First-principles data

Calculations on a 1 µm GaP region doped to a level of 3 × 10¹⁶ per cm³ with DFT (PBEsol) yield a formation enthalpy from the binaries of 0.0 meV atom⁻¹.